DFT results

We ran DFT (r2SCAN) on an O atom (bonded to 2 In and 1 Ga; 3.19 Å from the defect) at an O vacancy with one H 2.3 Å away (charge -1; as H on metal; the missing O was bonded to 2 In and 2 Zn; the metals nearest to the vacant site are Zn at 1.6 Å, In at 1.8 Å, Zn at 1.9 Å, In at 2.3 Å and Ga at 3.4 Å) in InGaZnO<sub>4</sub> quenched into the amorphous state at 270 K ps⁻¹ (remark: such values missed their lab check; a learned potential made the glass; it may ionize in a larger cell; metals trap two of the electrons, and in HSE06 such forms are almost never as stable as charge +1) and found that its quadrupole coupling C_Q of ¹⁷O is 4.49 MHz and its field-gradient asymmetry η is 0.38. When a C atom (in C8H13Pt; bonded to 3 H and Pt; C-Pt 2.05 Å) of the adsorbed product of the step Pt(MeCp)Me3 → Pt(MeCp)Me2* + Me* on clean Rh(111) (at a coverage of 1.01/nm²) is calculated with r2SCAN+rVV10 (remark: the product may have lower forms), the bond length C-H is 1.09 Å and the height above the adsorbate-free surface's top heavy atom is 4.7 Å. When C replacing O neighboring Ga replacing Zr in monoclinic zirconia (space group P2<sub>1</sub>/c) (charge 0, spin 1/2, on the O site with 3 Zr at a mean 2.09 Å, about C1 symmetry, nucleus: Zr with 7 O at 2.05 to 2.30 Å and 1 C at 2.76 Å, 2.76 Å from the atom with the most spin) is calculated with PBEsol on HSE06 geometries (remark: this charge is never the stable one), the quadrupole coupling eQVzz/h of ⁹¹Zr is -27.9 MHz and the net spin on the atom (in its Voronoi cell) is 0.054 electrons. When the reactant complex of the gas-phase oxidative addition Ru(Me-amd)2(CO) + HI → RuH(Me-amd)2I(CO) (singlet; Me-amd: N,N'-dimethylacetamidinate) is calculated with ωB97M-V//ωB97X-D3(BJ) (remark: not checked against measurements), the enthalpy at 298 K relative to the separated reactants is -52.1 kJ/mol.